Calculated properties

r²SCAN predicts that B₂Ba₃Pt₆Rh (R-3m) has an absorption cross section per unit volume of a small sphere in water from 400 to 700 nm of 18 μm²/μm³ and an absorption cross section per unit volume of a small sphere in water from 700 to 1350 nm of 5.0 μm²/μm³. r2SCAN+rVV10 predicts that GeLa₃Se₂ (Immm) has a nearest-neighbour bond length d(La–Ge) of 3.03 angstrom and a nearest-neighbour bond length d(La–Se) of 3.07 angstrom. r²SCAN predicts that AlCaLaO₄ (I4mm) has a nearest-neighbour bond length d(Al–O) of 1.86 angstrom, a nearest-neighbour bond length d(Ca–O) of 2.34 angstrom and a nearest-neighbour bond length d(La–O) of 2.37 angstrom. r²SCAN gives Sb₂V₃ (C2/m) a 3d-projected electron count per V site in the occupied bands of 4.0, a V 3d-band center vs. EF (occupied states) of -1.82 eV, a 5s-projected electron count per Sb site in the occupied bands of 1.6, a Sb 5s-band center vs. EF (occupied states) of -10.29 eV, a 5p-projected electron count per Sb site in the occupied bands of 3.7 and a Sb 5p-band center vs. EF (occupied states) of -3.73 eV. r²SCAN predicts that CuF₄Sr (I4₁/a) has a net spin moment of 0.00 Bohr magnetons per atom. r²SCAN predicts that Y3Mg3Pd2Ga (P-62m) has an imaginary part of the interband dielectric function at 0.5 eV of 74, an imaginary part of the interband dielectric function at 0.75 eV of 44, an imaginary part of the interband dielectric function at 1 eV of 29, an imaginary part of the interband dielectric function at 1.25 eV of 28, an imaginary part of the interband dielectric function at 1.5 eV of 24 and an imaginary part of the interband dielectric function at 2 eV of 20. r²SCAN predicts that AlFePt₂ (I4/mmm) has a B0 of 213 GPa. r²SCAN predicts that ThRhSn (P-62m) has an elastic stiffness C11 of 186 GPa, an elastic stiffness C12 of 86.9 GPa, an elastic stiffness C13 of 102 GPa, an elastic stiffness C33 of 209 GPa and an elastic stiffness C44 of 59.4 GPa. HSE predicts that BiSb₅Sc₆ (C2/m) has a theoretical E_gap with SO coupling of 0.00 eV. r2SCAN+rVV10 gives Bi₂Ga₃In₂ (C2/m) an unscreened intraband plasma energy of 6.84 eV, a minimum unscreened ħω_p over polarizations of 5.72 eV, a lowest-energy plasmon of 13.01 eV, a LSPR quality factor −ε′/ε″ (λ = 633 nm) of 1.1, a fraction of incident sunlight absorbed by an opaque specimen of 19 % and a daylight transmission at 10 nm thickness of 14 %. r2SCAN+rVV10 predicts that I₆In₂NpTl (R3) has a nearest-neighbour bond length d(Np–I) of 3.10 angstrom, a nearest-neighbour bond length d(Tl–I) of 3.41 angstrom and a nearest-neighbour bond length d(In–I) of 3.42 angstrom. r²SCAN gives Ca₂CuN₂ (I4/mmm) a density of electronic states at εF of 0.52 per eV per atom. r²SCAN predicts that Al₂Pt₃Sr₃ (Pnma) has an unscreened plasma frequency of 2.03 eV, a Fermi-surface rms average of vF of 3.51 ×10⁵ m/s, a ρλ of 45.2 ×10⁻¹⁶ Ω m², a plasma frequency along the direction where it is lowest of 1.60 eV, a plasma frequency along the direction where it is highest of 2.54 eV and a resistivity–mean free path product along the best axis of 29.6 ×10⁻¹⁶ Ω m². r²SCAN predicts that BaGe₂La (Cmcm) has a volume of 30.6 A^3/atom. r²SCAN gives Rh₂S₂Sc₇ (Imm2) an imaginary part of the interband dielectric function at 3 eV of 10 and an imaginary part of the interband dielectric function at 5 eV of 7.6. r2SCAN+rVV10 predicts that arsenious sulfide (R-3m) has an average Bader charge of As of 0.89 e and an average Bader charge of S of -0.59 e. r²SCAN predicts that CuNbPdRh (I-4m2) has a ⟨ε2^inter⟩ (800–2500 nm) of 22. r²SCAN predicts that CePt4B (P6/mmm) has a 5d-projected electron count per Ce site in the occupied bands of 2.0, a Ce 5d-band center vs. EF (occupied states) of -3.57 eV, a 4f-projected electron count per Ce site in the occupied bands of 1.1, a Ce 4f-band center vs. EF (occupied states) of -0.49 eV, a 5d-projected electron count per Pt site in the occupied bands of 8.9 and a Pt 5d-band center vs. EF (occupied states) of -3.76 eV. r2SCAN+U+rVV10 predicts that HgI₃Ti (P-6c2) has a net spin moment of 0.00 Bohr magnetons per atom. r2SCAN+rVV10 gives C₆H₁₂Cl₂GeSe₂ (Cmc2₁) a crystallographic density Dx of 2.35 g/cc. r²SCAN predicts that GeScSm (I4/mmm) has an E_f of -0.85 eV/atom. r2SCAN+U+rVV10 gives Cl₆GeMn₂ (C2/m) a 3d-projected electron count per Mn site in the occupied bands of 5.2, an occupied Mn 3d band center relative to the valence band maximum of -3.02 eV, a 4s-projected electron count per Ge site in the occupied bands of 2.0, an occupied Ge 4s band center relative to the valence band maximum of -5.76 eV, a 4p-projected electron count per Ge site in the occupied bands of 1.5 and a 3p-projected electron count per Cl site in the occupied bands of 5.5. r²SCAN predicts that Rh3GaAl2 (P4/mmm) has an imaginary part of the interband dielectric function at 0.5 eV of 16, an imaginary part of the interband dielectric function at 0.75 eV of 20, an imaginary part of the interband dielectric function at 1 eV of 21, an imaginary part of the interband dielectric function at 1.25 eV of 19, an imaginary part of the interband dielectric function at 1.5 eV of 17 and an imaginary part of the interband dielectric function at 2 eV of 14. r²SCAN predicts that HfMnNb₂ (Immm) has an average Bader charge of Hf of 1.01 e, an average Bader charge of Nb of 0.01 e and an average Bader charge of Mn of -1.04 e.